DFT results

[HISS] monoclinic hafnium(IV) oxide, C in an interstitial position, total magnetic moment 1 μB for q = -3 and 0 μB for q = -4, metastable configuration at q = -4 (remark: one charge is never the lowest (negative U); the same atoms are lower as another defect; the host also self-traps holes; such values missed their lab check): emission linewidth at 0 K for hole capture by the -4 charge state = 0.44 eV